DFT results

Q: What does RPBE on rescaled r2SCAN geometries give for a free-standing 0.76 nm diameter [0001] nanowire of MoP in P-6m2 (10 atoms per repeat, as Mo5P5) (remark: not checked against measurements)?
A: The per-atom excess energy E_exc vs. bulk (0 K) is 0.820 eV per atom and the energy relative to bulk, normalised to the nominal surface area (T = 0 K) is 1.71 J m-2.

Q: What does DFT-r2SCAN give for an O atom (bonded to 2 In and 1 Zn; to 2 In and 2 Zn without the defect; 1.61 Å from the defect) at interstitial H (charge +1; as a hydroxyl; nearest metals Zn at 2.4 Å, Zn at 2.4 Å, In at 2.5 Å, Zn at 2.8 Å and In at 2.9 Å) in amorphous 5:1:6 indium-gallium-zinc oxide (remark: not checked against measurements; a learned potential made the glass; without the cell's charged background, about 0.2 eV higher per unit of positive charge; with the core hole its sign may differ)?
A: The O 1s BE shift (initial state only) vs. mean O BE of the defect-free film is 0.04 eV and the defect-induced initial-state shift in the O 1s binding energy of the same atom is -0.01 eV.

Q: What does PBEsol (partly with r2SCAN force constants) + T-matrix and Boltzmann transport give for the Zn_{Ga} defect in zincblende gallium(III) phosphide in F-43m (charge -1, no free-carrier scattering, 1e20 defects/cm³) (remark: the same calculation in r2SCAN missed its lab check on dopants that give free carriers; the defect's scattering is probably a little low)?
A: The reduction in lattice thermal conductivity at room temperature is 11 % and the increase in thermal resistivity at room temperature is 1.3 m K/kW.

Q: What does DFT-r2SCAN give for a Ga atom (bonded to 4 O at 1.81 to 1.89 Å) (the higher in coupling of 2 such) in amorphous 2:2:1 indium-gallium-zinc oxide (defect-free, quenched sample 6) (remark: such values missed their lab check; a learned potential made the glass)?
A: The gallium-71 quadrupolar coupling C_Q is 21.3 MHz and the quadrupole asymmetry parameter η is 0.41.

Task: estimate the DFT-HSE06 result for an O atom (bonded to 2 Si at 1.62 Å with an angle of 148°; 2.5 Å from the defect's centre; 1.0 Å into the amorphous SiO2 from the interface) at interstitial H (charge +1; 0.7 Å into the Si from the interface) in a stack of Si(111) with an overlayer of SiO2 (remark: one small model of the interface).
Answer: IAO-derived net atomic charge q(O) in the ground state -0.89 e

Q: What does harmonic transition-state theory on r2SCAN+rVV10//rev-vdW-DF2 give for NH3* + Cl* → NH2* + HCl* on Rh(111) predosed to 4.0 Cl per nm² (1.01 nm² cell) (remark: the same calculation in rev-vdW-DF2 missed its lab check on clean surfaces' barriers; only an estimate, as no saddle converged; the slab's lower magnetic state isn't used)?
A: The log10 of the forward reaction rate per site in s⁻¹ at unit coverages and 200 °C is -4.7, the log10 of the forward reaction rate per site in s⁻¹ at unit coverages and 300 °C is -1.6 and the log10 of the forward reaction rate per site in s⁻¹ at unit coverages and 400 °C is 0.5.

Task: estimate the RPBE//rev-vdW-DF2 result for Cp ligand loss from Al(N(CH3)2)(Cp)* to give Al(N(CH3)2)* and adsorbed Cp on Al/Sc-terminated Al3Sc(111) (remark: this method puts whole depositions too far uphill).
Answer: reaction energy for separately adsorbed reactants and products -0.63 eV

Q: What does RPBE//r2SCAN+rVV10 give for Br-substituted hydroxylated hexagonal La2O3(0001) (rearranged OH termination, 7.5 OH replaced per nm²) (1.20 nm² cell) (remark: a rebuilt layer, which a real surface needn't reach)?
A: The vacuum level shift relative to the unmodified surface, referenced to the electrostatic potential deep in the slab is 1.59 eV.

Task: estimate the ωB97M-V/C-PCM//B3LYP-D4 result for H3O⁺-assisted Si–O bond scission of Si(OH)F2-OH by aqueous HF (3 further explicit waters, etchant at 1 mol/L, its parts already together, associative path) (remark: this method missed its lab check).
Answer: G_rel of the product complex (25 °C, reference: infinitely separated reactants) 37.7 kJ mol⁻¹

Task: estimate the DFT-r2SCAN result for an O vacancy holding one H (charge 0; as H on metal; the missing O was bonded to 3 In and 1 Ga; nearest metals Ga at 1.9 Å, In at 2.3 Å, In at 2.5 Å, In at 2.8 Å and In at 2.9 Å) in amorphous InGaZnO4 of low density (5.53 g/cm³) (remark: not checked against measurements; a learned potential made the glass; this form is never the stable one in HSE06).
Answer: rms EPR linewidth ΔB_rms (whole pattern, In, Ga and H hyperfine structure) 565.7 mT, overall ESR hyperfine broadening from In, Ga and H nuclei (standard deviation σ, single dominant nucleus excluded) 6.8 mT and normalized participation ratio of the spin density (~170-atom cell) 0.027

Q: What does binary-encounter-Bethe (BEB) theory on Hartree-Fock orbitals with an ωB97M-V threshold give for gaseous Ga(SH) (name: (sulfanyl)gallium) (remark: not checked against measurements)?
A: The total electron-impact ionization cross section Q_ion(10 eV) is 0.268 Å², the total electron-impact ionization cross section Q_ion(12 eV) is 1.10 Å², the total electron-impact ionization cross section Q_ion(15 eV) is 2.36 Å², the total electron-impact ionization cross section Q_ion(20 eV) is 4.28 Å², the total electron-impact ionization cross section Q_ion(30 eV) is 6.34 Å² and the total electron-impact ionization cross section Q_ion(50 eV) is 7.61 Å².

Q: What does r2SCAN ΔSCF on r2SCAN+rVV10 geometries give for an O atom (bonded to C, and to Al of the surface) of intact adsorbed EtCOOH on pristine (0001) facet of α-phase Al2O3 (coverage 0.73 per nm²) (remark: not checked against measurements; at best metastable, as a reacted form is lower; less sure, as electrons probably drifted into a level that the hole pulls down)?
A: The core-level O 1s binding-energy shift (relative to O bonded to C in gaseous EtCOOH) is 1.35 eV and the final-state (screening) part of the O 1s shift (relative to O bonded to C in gaseous EtCOOH) is -1.05 eV.

Q: What does PBEsol (partly with r2SCAN force constants) + T-matrix and Boltzmann transport give for the N_{i} defect in cubic boron monophosphide (charge +1, no free-carrier scattering, 1e20 defects/cm³, 300 K, relaxation-time approximation) (remark: the same calculation in r2SCAN missed its lab check on dopants that give free carriers; from a small supercell, whose images affect the defect strongly)?
A: The phonon frequency at 50% cumulative lattice thermal conductivity is 3.0 THz and the phonon MFP Λ at κ_cum/κL = 50% is 740 nm.

Task: estimate the PBEsol ΔSCF on r2SCAN+rVV10 geometries result for an O atom (bonded to S, and to Mo of the surface; one of 2 alike) of intact adsorbed MeSO3H on clean (110) surface of molybdenum (coverage 0.89 per nm²) (remark: its lab check passed, but had no case like this; at best metastable, as a reacted form is lower).
Answer: Fermi-referenced O 1s XPS binding energy calibrated to a single measured peak 533.10 eV

Task: estimate the ωB97M-V//ωB97X-D3(BJ) result for the gas-phase dissociation SnH3(NMe2) → SnH3 + NMe2 (remark: not checked against measurements).
Answer: bond dissociation energy at 0 K 2.51 eV

Task: estimate the RPBE result for gallium(III) arsenide in F-43m (in shear on (001) along [110], other stresses relaxed).
Answer: true shear stress τ at γ = 21% 8.13 GPa, true shear stress τ at γ = 24.5% 8.71 GPa, true shear stress τ at γ = 28% 8.85 GPa, true shear stress τ at γ = 29.8% 8.74 GPa and true shear stress τ at γ = 31.5% 8.20 GPa